| crystal | symmetry | system | method | remark | result |
|---|---|---|---|---|---|
| beta-silicon nitride | - | Tc on the Si site, charge -2, spin 1/2, about C1 symmetry, nucleus: Tc with 5 N at 1.96 to 2.45 Å, part of the defect and with the most spin | DD-PBE0 on HSE06 geometries | not checked against measurements | e²qQ/h of ⁹⁹Tc 47.8 MHz |
| Gd in place of Zr at the 180° domain wall on (100) in polar orthorhombic (Pca21) ZrO2 | - | with the tetragonal pattern kept and the polar layers in register, charge -1, defect at (0, 0, 0) of the non-polar parent's cell, one defect per 51 Å² of wall, wall moving with oxygen staying in its cation tetrahedron | PBEsol on r2SCAN+rVV10 geometries | not checked against measurements; the fixed cell favours places midway through a step; depends on the cell's width; uncorrected for its images' field, which can attract the wall | energy barrier for the domain wall to step through the defect in the easier direction 0.013 eV; harder-direction activation barrier for a domain-wall step across the defect 0.017 eV; overall migration barrier of the domain wall past the defect in the easier direction 0.271 eV; maximum cumulative energy rise as the domain wall passes the defect, harder direction 0.275 eV |
| HZO (HfZrO4) | Pc, #7 | complex formed by F on the O site and Ti on the Hf site, an ordered alloy, in its lowest form at each charge | DFT-r2SCAN | its two charges lie on unlike sites or axes; not checked against measurements | (+1/0) charge transition level above the VBM 2.96 eV; pressure coefficient of the energy separation from the VBM up to the (+1/0) level 14 meV/GPa; rate of change with pressure of E_C − E_T for the (+1/0) level -1 meV/GPa |
| clean AlAs(110) | - | reaction As(CH3)3(g) → As(CH3)2* + CH3* (dissociative adsorption; As(CH3)2 goes to the As atom and CH3 to the Al atom) at two bonded surface atoms (bare Al and bare As), 1.36 nm² cell | r2SCAN+rVV10 | so low a frequency is only rough | lower bound on the magnitude of the unstable-mode frequency at the transition state 98 cm-1 |
| β-ZrF4(-111) | - | ligand transfer F* + Ga(NMe2)3 → NMe2* + GaF(NMe2)2, which hands NMe2 to a top Zr atom (originally bonded to 6 F), 1.80 nm² cell | RPBE//r2SCAN+rVV10 | not checked against measurements | binding energy of the reactant on the surface before reaction (negative if bound) 0.15 eV; ΔE_rxn (separated reactants → separated products) 0.22 eV; energy of the adsorbed products relative to the separated reactants, before desorption 0.74 eV; ΔE_des of the gaseous product -0.52 eV |
| Zr4Al3 | P6/mmm, #191 | disorder due to antisite defects, long-range order parameter 0.75, where 1 is ordered and 0 random | LDA on PBEsol geometries | - | N(E_F) 0.76 states/(eV atom); total energy per atom referenced to the perfect lattice 0.137 eV per atom |
| hydroxylated bixbyite Y2O3(111), with 3.1 bridging OH per nm² | - | Mo atom (in ClMoO2; bonded to 2 O and Cl, and to 2 O of the surface) of reacted MoO2Cl2 (split into ClMoO2 (on O and Y) and Cl (on Y)), coverage 0.52 per nm² | r2SCAN+rVV10 | other products may be lower | min. Mo-O bond distance 1.69 Å; distance from Mo to its farthest bonded O neighbor 1.75 Å; length of the Mo–Cl bond 2.44 Å; shortest Mo(adsorbate)–O(surface) bond length 1.94 Å; d_max(Mo–O) to the surface 2.04 Å; vertical position with respect to the top non-H surface atom prior to adsorption 0.7 Å |
| a-Ta2O5 (4.7 OH/nm²) | - | etch step *Ta + *OH + HF(g) → *Ta-F + H2O(g) (HF turning OH into H2O), at a site with one Ta that starts bonded to O at 1.90, O at 1.90, O at 1.90, O at 2.04, O at 2.09 and O at 2.10 Å, 1.27 nm² cell | r2SCAN+rVV10 | one patch of a glass that a learned potential made; other bonds change too; the surface is metastable, as it has a lower form | ZPE correction to E_ads (before reaction) 0.1 eV |
| SiH3N(CH3)2* dissociation to N(CH3)2* and SiH3* on the Si-terminated NbSi2(10-12) surface at a precoverage of 16.9 Nb nm⁻² | - | 1.53 nm² cell | rev-vdW-DF2 | this method missed its lab check on clean surfaces' barriers; the surface itself rearranges; counts from the reactant's rearranged layer; the layer is metastable; only an estimate, as no saddle converged | E_TS relative to the gas-phase reactant -3.07 eV |
| an extra S atom in amorphous W2N | - | mean over cells, at the most stable site | DFT-r2SCAN | a most stable site has a host atom moved to another place, and a lower one may have been missed; a learned potential made the glass | minimum S–host separation 2.34 Å; CN(S) 6.7 |
| SiH3N(CH3)2 on Si-terminated TaSi2(10-12) with 6.5 I atoms per nm² preadsorbed | - | 1.53 nm² cell | rev-vdW-DF2 | the surface itself rearranges; an adsorbed state may be short-lived; it may split as it lands; the search may have missed a lower arrangement of the layer | net Bader charge of the adsorbate 0.00 e; adsorption-induced work function shift Δφ -0.13 eV; highest harmonic vibrational frequency of the adsorbate 3002 cm-1 |
| bare Ni(111) surface | - | ordered monolayer of the carboxylic acid C13H23F3O2 (R-COOH → RCOO* + ½ H2, R = 12,12,12-trifluorododecyl), 3.85 molecules per nm², 1 per cell | rev-vdW-DF2 | not checked against measurements | average reaction energy per adsorbate (uncoated surface and gas as reference, negative = favourable) -1.76 eV; area-normalized reaction energy with respect to the uncoated substrate and the vapor (negative values favorable) -6.8 eV/nm²; φ (uncoated substrate) 5.37 eV |